Calculated properties

SrHfZn2Sb4 (P4mm), at 2 GPa by PBE -> lattice constant a 4.340 Å, lattice constant c 10.41 Å, density 7.485 g/cm³, mean distance to the nearest neighbour 2.936 Å, mean distance from the Zn site to its 4 nearest neighbours 2.796 Å
Ag2FeCrF7 (Imma) by PBE+U -> lattice constant a 7.467 Å, lattice constant b 10.71 Å, lattice constant c 7.846 Å